DFT results

amorphous In-Ga-Zn-O (In:Ga:Zn = 2:1:1), O atom (neighbours In at 2.08 Å (which has 4 O), In at 2.20 Å (5 O), In at 2.22 Å (5 O), In at 2.23 Å (5 O); 2.3 Å from the defect) at an O vacancy (charge 0; the missing O was bonded to 3 In; nearest metals In at 1.7 Å, In at 1.9 Å, In at 2.3 Å, In at 3.1 Å and Ga at 3.3 Å)
functional: HSE06 ΔSCF on r²SCAN geometries
remark: not checked against measurements; a learned potential made the glass
E_B(O 1s) − ⟨E_B(O 1s, defect-free film)⟩: -0.09 eV

amorphous InGaZnO4, O atom (neighbours Ga at 1.97 Å (which has 4 O), Zn at 2.03 Å (5 O), In at 2.09 Å (5 O), In at 2.33 Å (4 O); 2.39 Å from the defect) at an O vacancy (charge 0; the missing O was bonded to 1 In, 2 Ga and 1 Zn; nearest metals In at 1.6 Å, Zn at 2.0 Å, Ga at 2.3 Å, Ga at 2.5 Å and Ga at 2.8 Å)
functional: r²SCAN ΔSCF
remark: not checked against measurements; a learned potential made the glass
E_B(O 1s) − ⟨E_B(O 1s, defect-free film)⟩: -0.15 eV

amorphous In-Ga-Zn-O (In:Ga:Zn = 1:3:6), O atom (neighbours Ga at 1.86 Å (which has 4 O), Zn at 1.92 Å (3 O), Zn at 2.13 Å (4 O), In at 2.29 Å (6 O); 2.5 Å from the defect) at an O vacancy (charge +2; the missing O was bonded to 1 Ga and 3 Zn; nearest metals Zn at 2.2 Å, Ga at 2.5 Å, Zn at 2.6 Å, Zn at 2.7 Å and Zn at 3.4 Å)
functional: r²SCAN ΔSCF
remark: not checked against measurements; a learned potential made the glass; without the cell's charged background, about 0.2 eV higher per unit of positive charge
E_B(O 1s) − ⟨E_B(O 1s, defect-free film)⟩: 0.86 eV

α-cristobalite SiO2(101) with 4.9 single silanols per nm², O atom (in C4H11O3Si; bonded to C and Si) of the adsorbed product of the step O-Si(OEt)3* + H2O → O-Si(OH)(OEt)2* + EtOH (earlier: Si(OEt)4 binds at O-H and loses OEt as EtOH), coverage 0.61 per nm²
functional: HSE06 ΔSCF on r²SCAN+rVV10 geometries
remark: not checked against measurements; the product may have lower forms
O 1s core-level shift relative to O bonded to C and Si in gas-phase TEOS: 0.38 eV

bare RuAl(110), O atom (bonded to Mo, and to Al and 2 Ru of the surface) of intact adsorbed MoOCl4, coverage 1.00 per nm²
functional: PBEsol ΔSCF on r²SCAN+rVV10 geometries
remark: not checked against measurements; at best metastable, as a reacted form is lower
O 1s binding energy shift relative to O bonded to Mo in gas-phase MoOCl4 (work function of the adsorbate-free surface added): -2.93 eV

Si(001)–Si2N2O interface, O atom (bonded to 2 Si at 1.59 to 1.62 Å with an angle of 132°; 4.7 Å into the amorphous Si2N2O from the interface) in a stack
functional: PBEsol ΔSCF on HSE06 geometries
remark: atoms' shifts narrowly missed their lab check; one small model of the interface
O 1s core-level shift with respect to the mean binding energy in the a-Si2N2O interior: 0.00 eV
initial-state component of the oxygen 1s chemical shift from the mean peak position inside the amorphous Si2N2O: -0.04 eV
total minus initial-state O 1s core-level shift (both relative to the mean line inside the amorphous Si2N2O): 0.04 eV

monoclinic HfO2 [P21/c], Mg on Hf's site next to a vacancy of O, charge -2, on the O site with 4 Hf at 2.14 to 2.25 Å, atom: O with 2 Hf at 1.99 to 2.07 Å and 1 Mg at 2.02 Å, 2.0 Å from the defect
functional: PBEsol ΔSCF on r²SCAN geometries
remark: such values missed their lab check
ΔE_B(O 1s) relative to the same site in the perfect lattice: -0.90 eV
O 1s binding energy minus its site-averaged value in the defect-free lattice: -1.14 eV

Al2O3 on InGaZn4O7 (both amorphous), O atom (bonded to 2 Al at 1.75 to 1.84 Å and 2 Zn at 2.01 to 2.12 Å; 0.1 Å into the amorphous Al2O3 from the interface) in a stack
functional: PBEsol ΔSCF on HSE06 geometries
remark: atoms' shifts narrowly missed their lab check; one small model of the interface; includes this model's interface dipole
O 1s core-level shift with respect to the mean binding energy in the a-InGaZn4O7 interior: 0.40 eV
initial-state component of the oxygen 1s chemical shift from the mean peak position inside the amorphous InGaZn4O7: -0.53 eV
total minus initial-state O 1s core-level shift (both relative to the mean line inside the amorphous InGaZn4O7): 0.93 eV

monoclinic ZrO2 [P21/c], Pb on Zr's site, charge -2, atom: O with 2 Zr at 1.96 to 2.08 Å and 1 Pb at 2.29 Å, 2.3 Å from the defect
functional: r²SCAN ΔSCF
remark: such values missed their lab check
ΔE_B(O 1s) relative to the same site in the perfect lattice: -0.82 eV
O 1s binding energy minus its site-averaged value in the defect-free lattice: -1.05 eV
initial-state component of the oxygen 1s XPS chemical shift, referenced to the same crystallographic site in the defect-free host: -0.70 eV
core-hole screening component of the oxygen 1s XPS chemical shift vs. the same crystallographic site in the defect-free crystal: -0.12 eV

Al2O3 on cation-terminated In0.5Ga0.5As(001), O atom (bonded to 3 Al at 1.78 to 1.79 Å; 2.5 Å from the defect's centre; 5.7 Å into the amorphous Al2O3 from the interface) at an O vacancy (charge +2; 4.5 Å into the amorphous Al2O3 from the interface) in a stack
functional: PBEsol ΔSCF on HSE06 geometries
remark: atoms' shifts narrowly missed their lab check; one small model of the interface; the alloy is an ordered stand-in
O 1s core-level shift relative to the same atom in the defect-free structure: 1.60 eV
contribution of initial-state effects to the oxygen 1s XPS shift compared with the same atom without the defect: 1.47 eV
O 1s chemical shift due to final-state effects, relative to the same atom in the defect-free system: 0.13 eV

amorphous In-Ga-Zn-O (In:Ga:Zn = 2:1:3), O atom (neighbours Zn at 1.96 Å (which has 4 O), In at 2.17 Å (6 O), In at 2.20 Å (6 O), In at 2.22 Å (6 O)), pristine, quenched model 1
functional: r²SCAN ΔSCF
remark: not checked against measurements; a learned potential made the glass
E_B(O 1s) − ⟨E_B(O 1s, defect-free film)⟩: 0.18 eV

amorphous Ga-Zn oxide (Ga:Zn = 2:1), O atom (neighbours Ga at 1.81 Å (which has 4 O), Ga at 1.84 Å (4 O), Zn at 2.04 Å (4 O)), defect-free, quenched sample 1
functional: HSE06 ΔSCF on r²SCAN geometries
remark: not checked against measurements; a learned potential made the glass
E_B(O 1s) − ⟨E_B(O 1s, defect-free film)⟩: 0.10 eV

Al2O3 on InGaZnO4 (both amorphous), O atom (bonded to 2 Al at 1.70 to 1.77 Å with an angle of 133°; 2.2 Å from the defect's centre; 2.2 Å into the amorphous Al2O3 from the interface) at an O vacancy (charge 0; 0.4 Å into the amorphous Al2O3 from the interface) in a stack
functional: PBEsol ΔSCF on HSE06 geometries
remark: atoms' shifts narrowly missed their lab check; one small model of the interface; includes a wider rearrangement of the stack; the band offset between the layers probably has the wrong sign; not converged with the cell's size
core-level shift (CLS) of O 1s from its mean binding energy inside the pristine (defect-free) amorphous InGaZnO4: -0.39 eV
O 1s core-level shift in the initial-state approximation, relative to the average for atoms inside the amorphous InGaZnO4 in the absence of the defect: -1.27 eV

amorphous In-Ga-Zn-O (In:Ga:Zn = 1:2:1), O atom (neighbours Ga at 1.84 Å (which has 4 O), Ga at 1.92 Å (4 O), Zn at 2.03 Å (4 O); 2.14 Å from the defect) at an O vacancy (charge 0; the missing O was bonded to 1 In, 2 Ga and 1 Zn; nearest metals Ga at 1.6 Å, In at 1.7 Å, Ga at 2.1 Å, Zn at 2.5 Å and Zn at 3.6 Å)
functional: LAK ΔSCF on r²SCAN geometries
remark: not checked against measurements; a learned potential made the glass
E_B(O 1s) − ⟨E_B(O 1s, defect-free film)⟩: -0.25 eV

amorphous oxide of In and Ga in the atomic ratio 1:2, O atom (of a hydroxyl; neighbours In at 2.11 Å (which has 6 O), In at 2.24 Å (5 O); H at 0.976 Å; 0.98 Å from the defect) at interstitial H (charge -1; as a hydroxyl; nearest metals In at 2.6 Å, In at 2.7 Å, Ga at 2.9 Å, Ga at 3.0 Å and Ga at 3.2 Å)
functional: LAK ΔSCF on r²SCAN geometries
remark: a learned potential made the glass; metals trap two of the electrons, and in HSE06 such forms are almost never as stable as charge +1; includes a lasting rearrangement of the glass; without the cell's charged background, about 0.2 eV higher per unit of positive charge
E_B(O 1s) − ⟨E_B(O 1s, defect-free film)⟩: 0.54 eV

amorphous In-Ga-Zn-O (In:Ga:Zn = 1:1:2), O atom (neighbours Zn at 1.90 Å (which has 4 O), Zn at 1.91 Å (4 O), Zn at 1.97 Å (4 O); 3.0 Å from the defect) at an O vacancy holding one H (charge -1; as H on metal; the missing O was bonded to 2 Ga and 1 Zn; nearest metals Ga at 1.6 Å, Zn at 2.0 Å, In at 3.0 Å, Zn at 3.2 Å and Zn at 3.4 Å)
functional: HSE06 ΔSCF on r²SCAN geometries
remark: not checked against measurements; a learned potential made the glass; it may ionize in a larger cell; metals trap two of the electrons, and in HSE06 such forms are almost never as stable as charge +1; includes a lasting rearrangement of the glass; without the cell's charged background, about 0.2 eV higher per unit of positive charge
E_B(O 1s) − ⟨E_B(O 1s, defect-free film)⟩: -0.86 eV

Si(110)–SiO2 interface, O atom (bonded to 2 Si at 1.61 Å with an angle of 142°; 4.1 Å from the defect's centre; 3.6 Å into the amorphous SiO2 from the interface) at a Si dangling bond (backed by three O) (charge 0; spin moment 1 μB; 4.3 Å into the amorphous SiO2 from the interface) in a stack
functional: PBEsol ΔSCF on HSE06 geometries
remark: atoms' shifts narrowly missed their lab check; one small model of the interface; the mean of any spin-split line
O 1s core-level shift relative to the same atom in the defect-free structure: 0.00 eV

hydroxylated α-Al2O3(0001) (15.3 bridging OH/nm²), O atom (in AlHO; bonded to H and Al) of the adsorbed product of the step (O)2AlMe* + H2O → (O)2Al(OH)* + CH4 (earlier: AlMe3 monomer binds at O-H and loses Me as CH4, then the grafted group loses Me as CH4 to another O-H), adsorbate coverage of 0.73 per nm²
functional: HSE06 ΔSCF on r²SCAN+rVV10 geometries
remark: not checked against measurements; the product may have lower forms
ΔBE(O 1s) vs. gas-phase H2O (reference O bonded to 2 H): -3.76 eV

clean NiAl(110), O atom (bonded to C, and to 2 Al of the surface) of intact adsorbed acetone, adsorbate coverage of 1.08 per nm²
functional: PBEsol ΔSCF on r²SCAN+rVV10 geometries
remark: not checked against measurements
core-level O 1s binding-energy shift (relative to O bonded to C in gaseous acetone, after adding the adsorbate-free surface's work function): -1.71 eV

La2O3 on SiO2 (both amorphous), O atom (bonded to 2 Si at 1.63 to 1.71 Å and 2 La at 2.85 to 3.13 Å; 1.2 Å into the amorphous SiO2 from the interface) in a stack
functional: HSE06 ΔSCF
remark: atoms' shifts narrowly missed their lab check; one small model of the interface; includes this model's interface dipole
O 1s core-level shift with respect to the mean binding energy in the a-La2O3 interior: 3.59 eV

bixbyite In2O3 [Ia-3], Zr substitutional on In paired with an O self-interstitial, charge +1, on the In site with 6 O at 2.13 to 2.23 Å, atom: O with 1 O at 1.48 Å, 1 Zr at 2.09 Å and 1 In at 2.13 Å, part of the defect
functional: PBEsol ΔSCF on r²SCAN geometries
remark: such values missed their lab check
ΔBE(O 1s) vs. defect-free bulk: 2.47 eV

m-phase HfO2(001) on an amorphous SiO2 layer, O atom (bonded to 1 Si at 1.63 Å and 2 Hf at 2.02 to 2.35 Å; 3.3 Å from the defect's centre; at the interface) at an O vacancy (charge -1; spin moment 1 μB; 0.2 Å into the monoclinic HfO2 from the interface) in a stack
functional: HSE06 ΔSCF
remark: atoms' shifts narrowly missed their lab check; one small model of the interface; the mean of any spin-split line
O 1s core-level shift relative to the same atom in the defect-free structure: -0.35 eV

TiN(001)/a-Al2O3/TiN(001) (+5.2 O/nm²), O atom (bonded to 1 Al at 1.81 Å and 2 Ti at 1.88 to 1.97 Å; 3.0 Å from the defect's centre; 1.8 Å into the amorphous Al2O3 from the electrode's outer plane) at interstitial O (2.1 Å into the amorphous Al2O3 from the electrode's outer plane) in a stack
functional: PBEsol ΔSCF on r²SCAN geometries
remark: atoms' shifts narrowly missed their lab check; one small model of the interface; the stack has a lower, rebuilt form; includes a wider rearrangement of the stack; atoms move off their sites
O 1s core-level shift relative to the same atom in the defect-free structure: 0.67 eV
contribution of initial-state effects to the oxygen 1s XPS shift compared with the same atom without the defect: 0.64 eV
O 1s chemical shift due to final-state effects, relative to the same atom in the defect-free system: 0.03 eV

Al2O3 on InGa3Zn2O8 (both amorphous), O atom (bonded to 1 H at 0.98 Å and 2 Al at 1.78 to 1.87 Å; bonded to the added H; 2.4 Å into the amorphous Al2O3 from the interface) at an O vacancy with added 2 H (charge +4; 1.1 Å into the amorphous Al2O3 from the interface) in a stack
functional: r²SCAN ΔSCF on HSE06 geometries
remark: atoms' shifts narrowly missed their lab check; one small model of the interface; includes a wider rearrangement of the stack; atoms move off their sites; the passivant doesn't stay bonded at the defect; includes this model's interface dipole
core-level shift (CLS) of O 1s from its mean binding energy inside the pristine (defect-free) amorphous InGa3Zn2O8: 3.59 eV

monoclinic Ga2O3, Au substitutional on Ga, charge 0, on the Ga site with 6 O at 1.94 to 2.07 Å, atom: O with 2 Ga at 1.79 to 1.86 Å, 2.5 Å from the defect
functional: HSE06 ΔSCF on r²SCAN geometries
remark: such values missed their lab check
ΔE_B(O 1s) relative to the same site in the perfect lattice: -1.14 eV
O 1s binding energy minus its site-averaged value in the defect-free lattice: -1.37 eV

bare Cu(111) slab, O atom (in O2; bonded to O, and to Cu of the surface) of reacted O3 (split into O2 (on Cu) and O (on Cu)), adsorbate coverage of 1.14 per nm²
functional: RPBE ΔSCF on r²SCAN+rVV10 geometries
remark: not checked against measurements; other products may be lower
ΔBE(O 1s) relative to O-bonded O in O3 gas, after adding the adsorbate-free surface work function Φ: -7.00 eV

Mo(110)/a-Al2O3/Mo(110) MIM structure with 6.2 added oxygen atoms per nm², O atom (bonded to 3 Al at 1.72 to 1.82 Å; 2.4 Å from the defect's centre; 3.5 Å into the amorphous Al2O3 from the electrode's outer plane) at an O vacancy (3.9 Å into the amorphous Al2O3 from the electrode's outer plane) in a stack
functional: r²SCAN ΔSCF
remark: atoms' shifts narrowly missed their lab check; one small model of the interface; the stack has a lower, rebuilt form; includes a wider rearrangement of the stack; the shift's zero is unsure by a few tenths of an eV
shift in the oxygen 1s core-electron binding energy from its mean between 3 and 5.5 Å from the metal in defect-free amorphous Al2O3: 0.75 eV

ZrO2 on Al2O3 (both amorphous), O atom (bonded to 3 Al at 1.74 to 1.93 Å; 4.2 Å into the amorphous Al2O3 from the interface) in a stack
functional: HSE06 ΔSCF
remark: atoms' shifts narrowly missed their lab check; one small model of the interface; includes this model's interface dipole
O 1s core-level shift with respect to the mean binding energy in the a-ZrO2 interior: 0.97 eV

Al2O3 on In3GaZn2O8 (both amorphous), O atom (bonded to 3 Al at 1.73 to 1.89 Å; 2.9 Å from the defect's centre; 3.2 Å into the amorphous Al2O3 from the interface) at an O vacancy with added N (charge -1; 5.3 Å into the amorphous Al2O3 from the interface) in a stack
functional: HSE06 ΔSCF
remark: atoms' shifts narrowly missed their lab check; one small model of the interface
O 1s core-level shift relative to the same atom in the defect-free structure: -0.46 eV

Si(100)-(2×1) with every dimer capped by one OH and one H, the OH groups aligned on one side of the row, O atom (bonded to 2 Si of the surface) of reacted N2O (split into N2 (with no bond to the surface) and O (on Si)), adsorbate coverage of 0.85 per nm²
functional: PBEsol ΔSCF on r²SCAN+rVV10 geometries
remark: not checked against measurements; other products may be lower
O 1s binding energy shift relative to O bonded to N in gas-phase N2O: -6.04 eV

clean TiN(100), O atom (bonded to Mo, and to Ti of the surface; one of 2 alike) of intact adsorbed MoO2Cl2, adsorbate coverage of 0.86 per nm²
functional: r²SCAN ΔSCF on r²SCAN+rVV10 geometries
remark: not checked against measurements
O 1s binding energy shift relative to O bonded to Mo in gas-phase MoO2Cl2 (work function of the adsorbate-free surface added): -5.85 eV
initial-state contribution to the O 1s core-level shift relative to O bonded to Mo in gas-phase MoO2Cl2, with the work function of the adsorbate-free surface added: -2.96 eV
O 1s BE shift due to final-state effects, referenced to O bound to Mo in MoO2Cl2 vapor (WF of the adsorbate-free surface added to the BE): -2.89 eV

Mo(110) with one threefold-site O atom per two top-layer Mo atoms (2×1 periodicity), O atom (bonded to C, and to 3 Mo of the surface) of intact adsorbed hexafluoroacetylacetone (enol), adsorbate coverage of 0.89 per nm²
functional: r²SCAN ΔSCF on r²SCAN+rVV10 geometries
remark: not checked against measurements; at best metastable, as a reacted form is lower
core-level O 1s binding-energy shift (relative to O bonded to C in gaseous Hhfac, after adding the adsorbate-free surface's work function): -1.60 eV
initial-state part of the O 1s shift (relative to O bonded to C in gaseous Hhfac, after adding the adsorbate-free surface's work function): 1.25 eV
final-state (screening) part of the O 1s shift (relative to O bonded to C in gaseous Hhfac, after adding the adsorbate-free surface's work function): -2.85 eV